DFT results

Compound	System	Functional	Remark	Minimum bond distance r_min(Hf–O) [Å]	Largest bonded Hf–O distance [Å]	Length of the Hf-F bond to the adsorbed species [Å]
hydroxylated m-HfO2(-111) with terminal and bridging OH coverages of 2.3 and 2.3 nm⁻²	surface Hf atom (bonded to 6 O, and to F of the adsorbate; 1.6 Å below the adsorbate-free surface's top heavy atom) beside intact adsorbed SiMe3F, coverage 0.76 per nm²	r2SCAN+rVV10	at best metastable, as a reacted form is lower	2.03	2.25	2.27